First-principles data

* RbWSbO₆ (Ima2, orthorhombic), temperature: 300: Boltzmann equation in r²SCAN average κ_L (r2SCAN, 300 K) 1.98 W/(m K), lowest principal lattice thermal conductivity at 300 K from the phonon Boltzmann equation with r2SCAN force constants 1.71 W/(m K), lattice thermal conductivity anisotropy ratio κ_max/κ_min at 300 K (BTE, r2SCAN) 1.40, mean fractional phonon linewidth at T = 300 K from r²SCAN Boltzmann transport calculations 2.90 %, off-diagonal fraction κ_OD/κ_L at 300 K (BTE, r2SCAN) 20.00 %
* skutterudite Co₂Sn₃Se₃, temperature: 300: Boltzmann equation in r²SCAN average κ_L (r2SCAN, 300 K) 5.56 W/(m K), lowest principal lattice thermal conductivity at 300 K from the phonon Boltzmann equation with r2SCAN force constants 5.29 W/(m K), lattice thermal conductivity anisotropy ratio κ_max/κ_min at 300 K (BTE, r2SCAN) 1.15, mean relative phonon linewidth at 300 K (r2SCAN) 0.6 %, off-diagonal fraction κ_OD/κ_L at 300 K (BTE, r2SCAN) 3.95 %